compound	symmetry	method	remark	ΔEf [eV atom⁻¹]
orthorhombic CaO4Y2	No. 63	OFR2	doubtful: it includes the strain energy of another functional's geometry	-3.45
triclinic AgInS5Zn3	No. 1	DFT (r2SCAN)	-	-0.82
tetragonal BKLi2P2	No. 139	DFT (r2SCAN)	-	-0.61
orthorhombic ordered In0.5Ga0.5Se	No. 31	N12	doubtful: it relaxed to a cell whose proportions differ from the given one's by over 8%	-0.41
Co6ZnGaSn4	P6/mmm	PET-OMat-S (machine-learned potential)	-	-0.04
tetragonal Ir6RuTi	No. 123	MACE-MPA-0 (machine-learned potential)	-	-0.35
CaZnIn5	P4/mmm	vdW-DF	doubtful: it includes the strain energy of another functional's geometry	-0.12
monoclinic Ca4N4SSe	No. 5	OFR2	doubtful: it includes the strain energy of another functional's geometry	-1.21